DFT results

Crystal; Space group; System; observed; Theory; Remark; Result
Ba2MgIn3; Cm; under biaxial strain of -0.75% in the (001) plane; -; HISS; -; calculated energy gap 0.00 eV
In2Al2NAs3; Amm2; -; -; DFT-r2SCAN; -; "cell parameter a 4.012 Å; b-axis length 7.858 Å; lattice constant c 11.05 Å; ρ 4.982 g/cm^3; ⟨d_NN⟩ 2.267 Å"
MgCd2S2Se; I-4m2; -; -; WC; -; enthalpy of formation -0.89 eV/atom
trigonal Se; P3_121; under biaxial strain of -0.8% in the (11-20) plane; "unstrained Se (hexagonal A8, P3121): a = 4.366, c = 4.954 Å; unstrained Se (hexagonal-rhombohedral, gray, P3121): density = 4.8 g/cm³"; r2SCAN+D3(BJ); -; "lattice constant c 4.981 Å; ρ 4.883 g/cm^3; ⟨d_NN⟩ 2.380 Å; d_min(Se–first shell) 2.380 Å; maximum first-shell Se–neighbour separation r_max 2.382 Å; ε_zz (z normal to the (11-20) plane) 1.065 %"
Sr3Lu2Ag2O5Se2; I4/mmm; -; -; r2SCAN+D3(BJ); without LO-TO splitting; highest-frequency Γ mode without LO–TO splitting 726 1/cm
cubic Ni4N; -; under biaxial strain of +1.2% in the (001) plane; -; optB88-vdW+SOC; -; magnetic moment 0.26 μB per atom
rhombohedral Al4C3; -; under biaxial strain of -2% in the (10-10) plane; -; DFT-PBEsol; -; "lowest zone-center optical phonon frequency (negative if imaginary) 165.2 1/cm; lattice thermal conductivity (κ_xx + κ_yy + κ_zz)/3 at 300 K 28.98 W m⁻¹ K⁻¹; 300 K lattice thermal conductivity (LTC) transverse to the c axis 29.79 W m⁻¹ K⁻¹; phonon thermal conductivity along the c-axis at 300 K 27.36 W m⁻¹ K⁻¹; isotropic average of the lattice thermal conductivity tensor at 300 K in the absence of isotopic disorder 29.03 W m⁻¹ K⁻¹"
Sr2Ge; Fm-3m; -1% uniaxial strain along [111]; -; PBEsol on HSE06 bands + spin-orbit coupling; -; "electron mobility averaged over all directions at 300 K 56.40 cm²/Vs; electron mobility along the stress direction at 300 K 56.13 cm²/Vs; mean electron mobility transverse to the applied stress at 300 K 56.53 cm²/Vs; directionally averaged hole mobility at 300 K 13.52 cm²/Vs; hole mobility parallel to the applied stress at 300 K 18.63 cm²/Vs; μ_p (⊥ stress, avg., 300 K) 10.96 cm²/Vs"
rutile VO2; P4_2/mnm; -; a = 4.549 Å (tetragonal), density = 4.65 g/cm³ (C4 (rutile type)); DFT-PBEsol; -; "cell parameter a 4.536 Å; lattice constant c 2.802 Å; ρ 4.777 g/cm^3; ⟨d_NN⟩ 1.905 Å"
Mg4RhCu3; P4/mmm; -; -; DFT-PBEsol; -; calculated energy gap 0.00 eV
HfPt2O6; P-31m; -; -; MACE-MPA-0+D3(BJ) (machine-learned potential); -; compression modulus 200 GPa
Mg4LaY; F-43m; -; -; PET-MAD-S 1.6 (machine-learned potential); -; enthalpy of formation -0.16 eV/atom
BaGa2B2O7; R32; same cell size and shape as SrGa2B2O7; -; HSE06+BSE; -; "electron–hole binding energy of the lowest direct excitonic state 1.298 eV; lowest dipole-allowed exciton energy 4.722 eV; n(589 nm) with excitonic effects 1.701"
Hg6S2SeTe3; P3m1; -; -; DFT-r2SCAN; without LO-TO splitting; highest-frequency Γ mode without LO–TO splitting 250 1/cm
ordered Hg0.6Zn0.4Te; I-4m2; uniaxial strain ∥ [001]: +1.2%; -; DFT-r2SCAN; -; "cell parameter a 4.488 Å; lattice constant c 32.43 Å; ρ 6.967 g/cm^3; ⟨d_NN⟩ 2.738 Å; d_min(Te–first shell) 2.676 Å; maximum first-shell Te–neighbour separation r_max 2.837 Å"
ordered Sc0.75Ga0.25N; Cmmm; under biaxial strain of -1.5% in the (010) plane, other dimensions fixed; -; DFT-r2SCAN; -; lowest zone-center optical phonon frequency (negative if imaginary) 92.35 1/cm
Be4SeO3; P-43m; -; -; rSCAN; -; alloy formation enthalpy from the F-43m parent compounds BeSe and BeO 458.4 meV per atom
CaLaZnSbO6; Cm; -; -; HISS+SOC; -; calculated energy gap 5.57 eV
HfZrTiSeS5; Cm; -; -; rVV10; -; enthalpy of formation -1.53 eV/atom
TeSe2; C2/m; +2% [001] uniaxial strain, lateral dimensions fixed; -; r2SCAN+D3(BJ); -; lowest zone-center optical phonon frequency (negative if imaginary) -81.72 1/cm
SnGe4Se4Te; R3m; +0.75% biaxial strain in the (0001) plane; -; DFT-r2SCAN; without LO-TO splitting; highest-frequency Γ mode without LO–TO splitting 199 1/cm
VRh; Cmmm; under biaxial strain of +3% in the (100) plane; -; SevenNet-0 (machine-learned potential); -; "strain-induced change in total energy 13.85 meV per atom; mean in-plane stress σ_∥ (positive = tensile) 5.500 GPa"
SrMgAl4; P6/mmm; -; -; MS1; -; enthalpy of formation -0.17 eV/atom
Pd4CuSi3; P4/mmm; -; -; r2SCAN+SOC; -; D(E) averaged from about 0.2 eV below to about 0.2 eV above E_F 0.336 states/eV per atom
Ba2Mg3Al; R-3m; -; -; DFT-PBEsol; -; calculated energy gap 0.00 eV
Ga2GeTe; I-42d; -; -; LAK; -; m_e* 0.06 mₑ
In2GaN2As; P3m1; -; -; DFT-PBEsol; -; enthalpy of formation -0.04 eV/atom
ordered Mg0.75Zn0.25S0.25Te0.75; R3m; same cell size and shape as Cd3ZnSTe3; -; DFT-PBEsol; -; lowest zone-center optical phonon frequency (negative if imaginary) 31.42 1/cm
CaLaPd2As2; P-3m1; -; -; DFT-PBEsol; -; enthalpy of formation -1.13 eV/atom
HfScCo; Ima2; -; -; SCAN+rVV10; doubtful; alloy formation enthalpy from the I4/mcm parent compounds Sc2Co and Hf2Co 27.02 meV per atom
CoPtSi4; P4/mmm; external pressure of 12 GPa; -; DFT-r2SCAN; -; ΔV/V_0 -5.759 %
KAuTe2; P4/mbm; -; -; DFT-PBEsol; -; atomic volume 32.6 Å³ per atom